Calculated properties

| Compound | Space group | System | Functional | Result |
|---|---|---|---|---|
| Co4Ag5Cu3 | P3m1, trigonal | - | PBEsol+DMFT | maximum dynamically screened moment of a d shell in the paramagnetic state 1.222 Bohr magnetons; largest instantaneous d-shell moment m_inst 1.731 Bohr magnetons |
| LiRuO3 | Pnma, orthorhombic | - | PBEsol+DMFT | maximum dynamically screened moment of a d shell in the paramagnetic state 0.921 Bohr magnetons; largest instantaneous d-shell moment m_inst 1.885 Bohr magnetons; quasiparticle mass enhancement 2.071 |
| Cr3Fe3GeAs2 | P31m, trigonal | - | PBEsol+DMFT | maximum dynamically screened moment of a d shell in the paramagnetic state 2.327 Bohr magnetons; largest instantaneous d-shell moment m_inst 2.910 Bohr magnetons |
| Fe6PtNi2(100) surface | C2/m, monoclinic | 10.5 Å thick film | PBEsol+DMFT | maximum dynamically screened moment of a d shell in the paramagnetic state 2.795 Bohr magnetons; largest instantaneous d-shell moment m_inst 2.916 Bohr magnetons |
| Y2RuF2 | I4/mmm | - | PBEsol+DMFT | maximum dynamically screened moment of a d shell in the paramagnetic state 0.057 Bohr magnetons; largest instantaneous d-shell moment m_inst 1.388 Bohr magnetons; quasiparticle mass enhancement 1.030 |
| L10 VIr | - | - | PBEsol+DMFT | maximum dynamically screened moment of a d shell in the paramagnetic state 0.327 Bohr magnetons; largest instantaneous d-shell moment m_inst 1.867 Bohr magnetons |
| Sc2RuNi(110) surface | Fm-3m, cubic | 4.4 Å thick film | PBEsol+DMFT | maximum dynamically screened moment of a d shell in the paramagnetic state 0.078 Bohr magnetons; largest instantaneous d-shell moment m_inst 1.439 Bohr magnetons; quasiparticle mass enhancement 1.101 |
| CrCo2Ga Heusler alloy | - | Zn_Ga center, 1 out of 8 | PBEsol+DMFT | maximum dynamically screened moment of a d shell in the paramagnetic state 2.354 Bohr magnetons; largest instantaneous d-shell moment m_inst 2.913 Bohr magnetons |
| TaRh4Al5 | P4/mmm, tetragonal | - | PBEsol+DMFT | maximum dynamically screened moment of a d shell in the paramagnetic state 0.041 Bohr magnetons; largest instantaneous d-shell moment m_inst 1.114 Bohr magnetons |
| LaNiO3 | Imma, orthorhombic | - | PBEsol+DMFT | maximum dynamically screened moment of a d shell in the paramagnetic state 0.570 Bohr magnetons; largest instantaneous d-shell moment m_inst 1.355 Bohr magnetons |
| LaCo4Al | P-6m2, hexagonal | - | PBEsol+DMFT | maximum dynamically screened moment of a d shell in the paramagnetic state 0.732 Bohr magnetons; largest instantaneous d-shell moment m_inst 1.595 Bohr magnetons |
| Nb2Ir2GaSb | I-42d, tetragonal | - | PBEsol+DMFT | maximum dynamically screened moment of a d shell in the paramagnetic state 0.000 Bohr magnetons; largest instantaneous d-shell moment m_inst 1.695 Bohr magnetons |
| orthorhombic ZnSiN2 | Pna21, orthorhombic | Fe_Si center, 1 out of 8 | PBEsol+DMFT | maximum dynamically screened moment of a d shell in the paramagnetic state 3.800 Bohr magnetons; largest instantaneous d-shell moment m_inst 3.933 Bohr magnetons |
| AgCuAl6 | Fm-3m, cubic | Mn_Cu center, 1 out of 4 | PBEsol+DMFT | maximum dynamically screened moment of a d shell in the paramagnetic state 2.477 Bohr magnetons; largest instantaneous d-shell moment m_inst 2.949 Bohr magnetons |
| melilite-type Ba2CuGe2O7(100) surface | - | 4.2 Å thick film | PBEsol+DMFT | maximum dynamically screened moment of a d shell in the paramagnetic state 0.967 Bohr magnetons; largest instantaneous d-shell moment m_inst 0.995 Bohr magnetons |
| NaTiIrSn | F-43m, cubic | - | PBEsol+DMFT | maximum dynamically screened moment of a d shell in the paramagnetic state 0.000 Bohr magnetons; largest instantaneous d-shell moment m_inst 1.622 Bohr magnetons |